{"compound": "a-InGaZnO4 (6.9 OH/nm²)", "system": "O atom (bonded to O and Ga of the surface) of adsorbed atomic O, coverage 0.86 per nm²", "method": "PBEsol ΔSCF on r2SCAN+rVV10 geometries", "remark": "not checked against measurements; one small patch, and a learned potential made the glass; the surface is metastable, as it has a lower form; a bond of the surface opens; less sure, as electrons probably drifted into a level that the hole pulls down", "core-level O 1s binding-energy shift (relative to O bonded to 2 H in gaseous H2O) [eV]": -3.55}